Calculated properties

When RuO4 adsorbed on amorphous InGaZnO4 with 6.9 OH/nm² (surface cell area 1.16 nm²) is calculated with r2SCAN+rVV10 (remark: one patch of a glass that a learned potential made; the slab has a lower form), the shortest distance from the molecule's Ru to the surface's O is 2.38 angstrom, the shortest distance from the molecule's O to the surface's H is 1.82 angstrom and the total Bader charge of the adsorbed molecule is -0.14 e. When the reaction O-H* + Hf(NMe2)4 → O-Hf(NMe2)3* + HNMe2 (Hf(NMe2)4 = tetrakis(dimethylamido)hafnium) at a full inhibitor layer of acetylacetone (enol) (bound by Hacac + OH* → C5H7O2* + H2O; 2.5 per nm²), less one molecule per cell, on disordered RuO2 layer on Ru(0001), with 3.8 OH per nm² (a model of ruthenium's native oxide) (surface cell area 1.57 nm²) is calculated with r2SCAN+rVV10 (remark: not checked against measurements; one patch of a glass that a learned potential made; other bonds change too), the energy of the adsorbed products relative to the separated reactants is -2.91 eV and the ΔE_rxn (separated reactants → separated products) is -3.25 eV. When the reaction MoO2Cl2 → MoO2Cl* + Cl* at a full inhibitor layer of (dimethylamino)trimethylsilane (bound by SiMe3(NMe2) + F* → C2H6N* + SiC3H9F; 2.5 per nm²) on amorphous HfO2 surface with 6.7 F atoms per nm² (surface cell area 1.19 nm²) is calculated with optB88-vdW//r2SCAN+rVV10 (remark: not checked against measurements; from a constrained structure, not a true saddle; one patch of a glass that a learned potential made; the slab has a lower form), the transition-state energy relative to the separated reactants is -0.72 eV, the surface reaction barrier starting from the adsorbed state is 0.49 eV and the transition-state destabilization by the inhibitor (positive if raised), inhibited minus uninhibited surface at their respective best sites is 0.04 eV. We ran transition-state theory on r2SCAN+rVV10 on the reaction Ru(tmm)(CO)3 → Ru(tmm)(CO)2* + CO* (Ru(tmm)(CO)3 = tricarbonyl(trimethylenemethane)ruthenium) at a full inhibitor layer of 1,2-ethanedithiol (bound by ethanedithiol → C2H5S2* + ½ H2; 3.2 per nm²), less one molecule per cell, on clean (0001) surface of ruthenium (1.57 nm² slab cell, gas phase at 10 Pa) (remark: not checked against measurements; an unconfirmed saddle; other bonds change too; with estimated vibrations) and found that its activation energy of the reaction from the adsorbed state, from the local Arrhenius slope at 250 °C is 1.38 eV, its log10(ν / s⁻¹) of the reaction out of the adsorbed state at 250 °C is 13.1, its log10 of the forward rate constant from the adsorbed state (s⁻¹) at 250 °C is -0.2, its log10(k_rev/s⁻¹) at 250 °C is 4.4 and its lg(rf / s⁻¹) per site, reverse reaction excluded, T = 250 °C is -0.2. We ran transition-state theory on HSE06-D3(BJ)//r2SCAN+rVV10 on the reaction O-H* + Mo(MeCp)(CO)2(NO) → O-Mo(CO)2(NO)* + MeCpH (Mo(MeCp)(CO)2(NO) = dicarbonyl(methylcyclopentadienyl)(nitrosyl)molybdenum) at a full inhibitor layer of (dimethylamino)trimethylsilane (bound by SiMe3(NMe2) + H* → SiC3H9* + C2H7N; 2.8 per nm²), less one molecule per cell, on amorphous SiO2 with 4.1 OH/nm² (1.45 nm² slab cell, gas phase at 10 Pa) (remark: not checked against measurements; from a constrained structure, not a true saddle; includes a rearrangement of the surface; one patch of a glass that a learned potential made; the slab has a lower form; with estimated vibrations) and found that its log10 of the net rate per site in s⁻¹ at 150 °C, for this reaction in the absence of competing ones is -8.5, its log10 of the net rate per site in s⁻¹ at 250 °C, for this reaction in the absence of competing ones is -7.1 and its log10 of the net rate per site in s⁻¹ at 350 °C, for this reaction in the absence of competing ones is -6.1. When the reaction Ru(chd)(CO)2* + H2 → Ru(chd)(CO)2(H2) (which leaves the surface) on amorphous Al2O3 with 7.2 OH/nm² after Ru(chd)(CO)3 → Ru(chd)(CO)2* + CO (surface cell area 1.11 nm²) is calculated with optB88-vdW//r2SCAN+rVV10 (remark: not checked against measurements; one patch of a glass that a learned potential made; the slab has a lower form), the energy of the adsorbed products relative to the separated reactants is 0.11 eV, the ΔE_rxn (separated reactants → separated products) is 1.05 eV and the energy required to desorb the gaseous product is 0.95 eV. When the reaction MoCl5 → MoCl4* + Cl* at a full inhibitor layer of butanethiol (bound by BuSH → C4H9S* + ½ H2; 5.9 per nm²), less one molecule per cell, on clean (100) surface of copper (surface cell area 1.01 nm²) is calculated with optB88-vdW//r2SCAN+rVV10 (remark: not checked against measurements; an inhibitor lifts off the surface, over an unknown barrier; includes a rearrangement of the surface; the inhibitors move aside, over an unknown barrier; the reference layer relaxed to a lower form; the top may be a constrained point on the way into the layer), the transition-state energy relative to the separated reactants is 0.00 eV and the transition-state destabilization by the inhibitor (positive if raised), inhibited minus uninhibited surface at their respective best sites is 3.01 eV. We ran optB88-vdW//r2SCAN+rVV10 on the reaction O-[C6H11]* + MoCl5 → O-MoCl4* + [C6H11]Cl* at a full inhibitor layer of 3-hexyne (bound by hexyne + H* → C6H11*; 2.8 per nm²) on wurtzite-structure (B4) CoO(0001) with 5.7 bridging OH per nm², standing in for the native oxide of cobalt (surface cell area 1.40 nm²) (remark: not checked against measurements; a product has no bond to the surface, and might desorb; a surface atom is drawn up, over an unknown barrier; its electronic state is in doubt; other bonds change too; this method nearly closes the oxide's gap) and found that its energy of the adsorbed products relative to the separated reactants is -1.44 eV. When the reaction AlHMe2 → C2H6Al* + H* (by C-H scission, on the surface's metal atoms; AlHMe2 = hydridodimethylaluminium) at a full inhibitor layer of butanethiol (bound by BuSH → C4H9S* + ½ H2; 5.6 per nm²), less one molecule per cell, on TiN (100), bare (1.78 nm² slab cell, gas phase at 10 Pa) is calculated with transition-state theory on optB88-vdW//r2SCAN+rVV10 (remark: not checked against measurements; from a constrained structure, not a true saddle; other bonds change too; the inhibitors move aside, over an unknown barrier; the reference layer relaxed to a lower form; with estimated vibrations), the log10(k_rev/s⁻¹) at 250 °C is 11.0. When the reaction C4H9S* + H2 → BuSH + H* at a full inhibitor layer of butanethiol (bound by BuSH → C4H9S* + ½ H2; 5.9 per nm²) on clean (110) surface of molybdenum (1.54 nm² slab cell, gas phase at 10 Pa) is calculated with transition-state theory on rev-vdW-DF2//r2SCAN+rVV10 (remark: r2SCAN+rVV10 missed its lab check on layers' densities and losses; a higher saddle may lie on the way; an upper limit), the log10 of the reactive sticking probability at 250 °C is -13.7. We ran transition-state theory on optB88-vdW//r2SCAN+rVV10 on the reaction Hf(NMe2)4 → C8H23HfN4* + H* (by C-H scission, on the surface's metal atoms; Hf(NMe2)4 = tetrakis(dimethylamido)hafnium) at a full inhibitor layer of aniline (bound by aniline → C6H6N* + ½ H2; 3.9 per nm²), less one molecule per cell, on clean distorted cubic-phase TaN(100) (1.54 nm² slab cell, gas phase at 10 Pa) (remark: not checked against measurements; from a constrained structure, not a true saddle; its electronic state is in doubt; the ideal slab's distortion is peculiar to this cell; with estimated vibrations) and found that its activation energy of the reaction from the adsorbed state, from the local Arrhenius slope at 250 °C is 1.17 eV, its log10 of the forward rate constant from the adsorbed state (s⁻¹) at 250 °C is -4.7, its log10(k_rev/s⁻¹) at 250 °C is -7.0 and its log10 of the reactive sticking probability at 250 °C is -12.8. We ran RPBE//r2SCAN+rVV10 on the reaction Ru(cymene)(chd) → C16H21Ru* + H* (by C-H scission; Ru(cymene)(chd) = (1,3-cyclohexadiene)(p-cymene)ruthenium) on clean (111) surface of platinum (surface cell area 1.07 nm²) (remark: r2SCAN+rVV10 missed its lab check on barriers; a higher saddle may lie on the way; crowded by its periodic images; its electronic state is in doubt; the adsorbed molecule has a nearly broken bond) and found that its surface reaction barrier starting from the adsorbed state is 0.85 eV. When the reaction O-[C4H12NSi]* + MoCl5 → O-MoCl4* + [C4H12NSi]Cl at a full inhibitor layer of bis(dimethylamino)dimethylsilane (bound by SiMe2(NMe2)2 + H* → SiC4H12N* + C2H7N; 2.0 per nm²) on β-Si3N4(0001) surface terminated with 6.0 OH nm⁻² and 6.0 NH nm⁻² (surface cell area 1.50 nm²) is calculated with r2SCAN+rVV10 (remark: an unconfirmed saddle; the slab has a lower form), the transition-state Si–Cl distance (reacting atoms) is 2.29 angstrom, the transition-state Mo–O distance (reacting atoms) is 2.28 angstrom, the transition-state Si–O distance (reacting atoms) is 2.28 angstrom and the transition-state Mo–Cl distance (reacting atoms) is 2.54 angstrom. When the reaction Hf(MeCp)2Me(OMe) → C14H19HfO* + H* (by C-H scission; Hf(MeCp)2Me(OMe) = methoxo(methyl)bis(methylcyclopentadienyl)hafnium) on clean C54-TiSi2(001) (surface cell area 1.57 nm²) is calculated with optB88-vdW//r2SCAN+rVV10 (remark: not checked against measurements; the slab has a lower form), the energy of the adsorbed products relative to the separated reactants is -1.99 eV. We ran r2SCAN+rVV10 on MoCl5 adsorbed on a full inhibitor layer of butanethiol (bound by BuSH → C4H9S* + ½ H2; 5.3 per nm²), less one molecule per cell, on W(110) surface covered by half a monolayer of oxygen on triply coordinated sites in a (2×1) pattern (surface cell area 1.70 nm²) (remark: the adsorbed precursor is ionized, so this holds only at about one per cell; the reference layer relaxed to a lower form) and found that its minimum interatomic distance between Cl of the adsorbed molecule and H of the inhibitor layer is 2.62 angstrom, its vertical position of the precursor's Mo atom relative to the topmost non-hydrogen atom of the unperturbed layer, positive above is -0.2 angstrom and its total Bader charge of the adsorbed molecule is -0.82 e. We ran transition-state theory on HSE06-D3(BJ)//r2SCAN+rVV10 on H2 adsorbed on Cu2O(100) with 5.6 bridging OH per nm² (a model of copper's native oxide), carrying the product of O-H* + Ru(acac)2(CO)2 → O-Ru(acac)(CO)2* + Hacac (1.43 nm² cell) (remark: not checked against measurements; the precursor's own reaction is doubtful; the reference surface relaxed to a lower form) and found that its kB T² d ln k_des/dT for molecular desorption at 250 °C is 0.85 eV, its log10[k_des,mol (s⁻¹)] at 150 °C is 5.3, its log10[k_des,mol (s⁻¹)] at 250 °C is 7.3, its log10[k_des,mol (s⁻¹)] at 350 °C is 8.6 and its log10[k_des,mol (s⁻¹)] at 450 °C is 9.5.